Computed values

Within DFT-HSE06, a Zr atom occupying an Al lattice site in alpha-Al2O3 (with the pure elements as reservoirs) (remark: a hybrid suits this metal reservoir poorly; not checked against measurements) is found to have a formation energy with Fermi level in mid gap of 0.99 eV, a most stable charge with Fermi level in mid gap of 1 e, a formation energy with Fermi level at valence band top (charge +1) of -3.07 eV, a formation energy with Fermi level at valence band top (charge 0) of 3.05 eV, a formation energy with Fermi level at valence band top (charge -1) of 10.38 eV and a formation energy with Fermi level at valence band top (charge -2) of 18.39 eV.